DFT results

Ga2NAs (P3m1) / DFT-LDA / density of states within about 0.4 eV of the Fermi energy 0.149 states/eV per atom
bilayer iridate Ir<sub>2</sub>O<sub>7</sub>Sr<sub>3</sub> (Ccce) / PW91 (remark: doubtful) / density of states within about 0.4 eV of the Fermi energy 0.520 states/eV per atom
nickel disilicide (Fm-3m), substitutional Mn on the Ni site, 1 in 8 / DFT (PBE) / density of states within about 0.4 eV of the Fermi energy 0.238 states/eV per atom
C15 ScAl2 (Fd-3m), neutral Al-on-Sc antisite, 24-atom cell / DFT (PBE) / density of states within about 0.4 eV of the Fermi energy 0.515 states/eV per atom
Mn3ZnCo2Ga2N2 (Fmmm) / DFT (PBE) (remark: doubtful) / density of states within about 0.4 eV of the Fermi energy 0.799 states/eV per atom / spin polarisation near the Fermi level 21.14 % / maximum spin magnetic moment on a single atom 2.285 Bohr magnetons
Au<sub>5</sub>Sr (P6/mmm) / DFT (PBEsol) / density of states within about 0.4 eV of the Fermi energy 0.362 states/eV per atom
CGe<sub>8</sub>Pb<sub>3</sub> (Pm), substitutional P on the Ge site (site 7 of 8), 12.5% P / DFT-LDA / density of states within about 0.4 eV of the Fermi energy 0.330 states/eV per atom
NbSSe<sub>3</sub>W (P3m1) / DFT (PBEsol) (remark: doubtful) / density of states within about 0.4 eV of the Fermi energy 0.409 states/eV per atom